DFT results

Task: estimate the BLYP result for a (100)-oriented Ba2CdP2 surface (space group Cmc21) (d_slab = 8.9 Å).
Answer: electron affinity 1.71 eV

Q: What does HLE16 give for a neutral vacancy on the Mg sublattice in RbMgBO3 (space group P213) (supercell of 24 atoms)?
A: The net spin moment of the cell is 2 μB and the largest spin moment on one atom is 0.357 μB.

Q: What does DFT (PBEsol) give for the (001) surface of BaMg2Au (space group Cmcm) (16.8 Å film)?
A: The work function is 3.24 eV.

Q: What does HSE06 hybrid DFT give for a (11-20)-oriented Ca5Mg surface (space group P-6m2) (d_slab = 5.7 Å)?
A: The work function is 2.84 eV.

Q: What does rVV10 give for a sheet of Sn2GeS2Se4 (space group C2/m) (2 layers)?
A: The electron affinity is 5.79 eV.

Q: What does DFT-LDA give for a (010)-oriented film of La6Ag5Al (approx. thickness: 8 Å, orientation: {110} (parent cubic basis), substitution: Au for outermost Ag)?
A: The density of states within about 0.2 eV of the Fermi level is 0.939 states/eV per atom.

Task: estimate the HSE06 hybrid DFT result for Sn replacing Bi in Sc2Zr2BiAs (space group I4mm) (on 1 of 5 sublattice sites).
Answer: substitution energy -0.07 eV

Task: estimate the HISS result for a (010)-oriented In3Ga2P3Sb2 surface (space group Cm) (d_slab = 4.2 Å).
Answer: ionization energy 5.80 eV

Task: estimate the r²SCAN-L result for Ag2CdGeSeTe3 (space group Cm) (remark: doubtful: it includes the strain energy of another functional's geometry).
Answer: formation energy -0.22 eV per atom

Task: estimate the DFT-LDA result for a (0001)-oriented ScAl2Si2 surface (space group P-3m1) (d_slab = 12.3 Å) (remark: doubtful).
Answer: density of states within about 0.2 eV of the Fermi level 0.461 states/eV per atom

Task: estimate the r²SCAN+D4 result for a neutral vacancy on the Ag sublattice in AgZn4 (space group C2/m) (supercell of 30 atoms).
Answer: density of states within about 0.4 eV of the Fermi level 0.266 states/eV per atom

Task: estimate the DFT (PBEsol) result for TaRh (space group P2/m).
Answer: density of states within about 0.2 eV of the Fermi level 0.952 states/eV per atom